Computed values

Compound & Symmetry & System & Functional & Remark & Result & experiment \\
\hline
TiMoS4 & P-6m2 & -0.75% uniaxial strain along [1-100] & DFT-LDA & doubtful: the average over energy may be far from the value at the Fermi level itself, and can even change the other way & density of states within about 0.2 eV of the Fermi energy 0.223 states/eV per atom & - \\
Co$_{2}$Mn$_{2}$N & #65 & +1.5% strain applied along the [100] axis & GGA-PBE & doubtful & spin polarization around the Fermi energy 25.55 % & - \\
CoSi$_{2}$ & #64 & - & r²SCAN & doubtful: it includes the strain energy of another functional's geometry & enthalpy of formation -0.35 eV atom⁻¹ & CoSi2 (CaF2 type, Fm-3m): formation enthalpy -0.341 eV/atom (298 K) \\
YLuTaNbO8 & P2 & - & MACE-MPA-0 (machine-learned potential) & - & enthalpy of formation -3.36 eV atom⁻¹ & - \\
F$_{6}$K$_{2}$Ti & #164 & - & GGA-PBEsol & doubtful & hole conductivity effective mass (directional harmonic mean) 5.934 m0 & - \\
Al$_{4}$PSb$_{3}$ & #25 & - & r²SCAN & - & conduction-band effective mass 0.26 m0 & - \\
alpha-quartz BeF2 & P3121 & - & GGA-PBEsol & - & static dielectric constant 3.5 & - \\
CsO$_{12}$Os$_{4}$Tl & #119 & - & GGA-PBEsol & - & density of states within about 0.4 eV of the Fermi energy 0.540 states/eV per atom & - \\